Simulation summary

With r2SCAN, we obtain for GaCo₂Mg₂ (Immm) a mean Bader basin volume (Mg) of 6.3 Å³, a mean Bader basin volume (Co) of 22.1 Å³ and a mean Bader basin volume (Ga) of 20.3 Å³.
Calculations on MnMg₃K₄F₁₂ (Im3̄m) with r2SCAN+U yield a mean Bader basin volume (K) of 17.4 Å³, a mean Bader basin volume (Mg) of 4.5 Å³, a mean Bader basin volume (Mn) of 9.3 Å³ and a mean Bader basin volume (F) of 14.2 Å³.
With r2SCAN, we obtain for YMg3Cu (I4mm) a mean Bader basin volume (Y) of 19.9 Å³, a mean Bader basin volume (Mg) of 17.4 Å³ and a mean Bader basin volume (Cu) of 40.9 Å³.
With r2SCAN, we obtain for Ga₉Zr₂Y (P4/mmm) a mean Bader basin volume (Y) of 14.7 Å³, a mean Bader basin volume (Zr) of 15.1 Å³ and a mean Bader basin volume (Ga) of 18.6 Å³.
With r2SCAN+rVV10, we obtain for C₂₄H₂₆N₄Ni₂O₁₆ (P1̄) a mean Bader basin volume (N) of 11.6 Å³, a mean Bader basin volume (H) of 3.9 Å³, a mean Bader basin volume (Ni) of 9.6 Å³, a mean Bader basin volume (C) of 9.5 Å³ and a mean Bader basin volume (O) of 17.0 Å³.
With r2SCAN, we obtain for RhMnNb₆ (I4/mmm) a mean Bader basin volume (Nb) of 16.6 Å³, a mean Bader basin volume (Mn) of 14.9 Å³ and a mean Bader basin volume (Rh) of 20.7 Å³.
With r2SCAN+rVV10, we obtain for La₆SbP₂Te₃ (C2/m) a mean Bader basin volume (La) of 23.9 Å³, a mean Bader basin volume (Sb) of 41.9 Å³, a mean Bader basin volume (P) of 34.0 Å³ and a mean Bader basin volume (Te) of 42.8 Å³.
Calculations on CdBi₂PbO₆ (R3) with r2SCAN yield a mean Bader basin volume (Pb) of 14.8 Å³, a mean Bader basin volume (Bi) of 19.5 Å³, a mean Bader basin volume (Cd) of 15.1 Å³ and a mean Bader basin volume (O) of 14.0 Å³.